Simulation summary

crystal & symmetry & theory & result \\
\hline
SnTeSe & No. 12 & r2SCAN+rVV10 & stiffness matrix element C$_{44}$ 26.7 GPa; stiffness matrix element C$_{55}$ 19.7 GPa; stiffness matrix element C$_{66}$ 13.2 GPa; stiffness matrix element C$_{15}$ -8.5 GPa; stiffness matrix element C$_{25}$ -5.1 GPa; stiffness matrix element C$_{35}$ -20.4 GPa \\
Sr$_3$Pd$_4$Sb$_4$ & No. 47 & r2SCAN+rVV10 & Fermi-level density of states 0.29 per eV per atom \\